Task: estimate the DFT-PBEsol result for Ta<sub>3</sub>W<sub>3</sub>Ti<sub>2</sub> in Immm, #71.
Answer: V/N 16.5 Å3/atom

Task: estimate the PET-OMat-S (machine-learned potential) result for PbAg<sub>2</sub>AlSe<sub>4</sub> in I222, #23 (remark: without LO-TO splitting).
Answer: ω<sub>max</sub>(Γ) 336 1/cm

Q: What does DFT-r2SCAN give for Sn2C3 in R3m (at 2 GPa)?
A: The a-axis length is 3.131 Å, the c is 50.00 Å, the theoretical density is 6.420 g/cm³, the mean distance to the closest neighbouring atom is 1.916 Å and the average distance from the Sn site to its first coordination shell is 2.113 Å.

Task: estimate the DFT-HSE06 result for CuZnS<sub>2</sub>O<sub>8</sub> in C2/m, #12 ((001) plane strained biaxially by +1.5%).
Answer: net magnetic moment μ 0.08 μ_B/atom

Task: estimate the MACE-MPA-0 (machine-learned potential) result for Fe<sub>5</sub>Pt<sub>2</sub>PdNi<sub>2</sub> in P4/mmm, #123.
Answer: stiffness matrix element C44 109.1 GPa, isotropic Poisson ratio (VRH) 0.310, polycrystalline longitudinal sound velocity 5.208 km/s, shear sound speed (polycrystalline) 2.731 km/s and θ<sub>D</sub> from elastic constants 385.3 K

Task: estimate the DFT-r2SCAN result for Am<sub>2</sub>O<sub>2</sub>BrCl in P4mm, #99 ((100) plane strained biaxially by +3%).
Answer: maximum local spin moment 6.026 μB

Task: estimate the r²SCAN+rVV10 result for InB3P3As in Cm (at 2 GPa).
Answer: density of electronic states g(E) within roughly 0.2 eV on either side of the Fermi level 0.032 states/eV per atom

Q: What does GW (G0W0 from HSE06) give for ScPbIO<sub>6</sub> in P312, #149?
A: The calculated E<sub>g</sub> is 4.61 eV.

Task: estimate the DSH result for zinc telluride in P-3m1, #164.
Answer: calculated E<sub>g</sub> 1.95 eV
Experimentally, ZnTe (zincblende, F-43m) has a band gap of 2.3 eV.

Q: What does DFT-HSE06 give for CdInAsS in R3m, #160?
A: The effective mass of electrons is 0.08 m_0.

Q: What does PET-OMat-S (machine-learned potential) give for YMn2O6 in P-31m?
A: The stiffness matrix element C44 is 71.13 GPa, the isotropic Poisson ratio (VRH) is 0.320, the polycrystalline longitudinal sound velocity is 6.912 km/s, the shear sound speed (polycrystalline) is 3.555 km/s and the θ<sub>D</sub> from elastic constants is 522.3 K.

Task: estimate the DFT-r2SCAN result for Ir<sub>3</sub>RuO<sub>8</sub> in Immm, #71 (ε = +3% along [100], all other strain components zero) (remark: doubtful).
Answer: ΔE vs. the undeformed cell 18.70 meV per atom

Q: What does MS-B86bl give for C<sub>6</sub>H<sub>4</sub>Br<sub>2</sub>O<sub>2</sub>Se in Pc, #7 (remark: doubtful)?
A: The effective mass of electrons is 1.18 m_0.

Task: estimate the DFT-PBEsol result for Sr<sub>2</sub>ZnO<sub>2</sub>I<sub>2</sub> in C2/m, #12.
Answer: B<sub>0</sub> 36 GPa

Q: What does DFT-HSE06 give for PbCdSTe in R3m, #160 ((0001) plane strained biaxially by -1.5%)?
A: The V/N is 26.7 Å3/atom.

Task: estimate the DFT-HSE06 result for MgCd2Zn3S6 in P3m1 (+2% biaxial strain in the (11-20) plane, other dimensions held).
Answer: calculated smallest direct gap 2.409 eV, hole effective mass (harmonic mean over directions) 0.633 m_0, ΔE vs. the undeformed cell 7.577 meV per atom and direction-averaged in-plane stress σ<sub>ip</sub> (positive for tension) 3.073 GPa